DFT results

CrReO4 [C2/m] by r²SCAN+U -> E_form -2.05 eV/atom
SnO2(N2O4) [P21/c] by r²SCAN+rVV10 -> calculated density 3.29 g/cc, signed distance to the hull of all other phases (positive above) 104 meV per atom, atomization energy per atom 4.05 eV/atom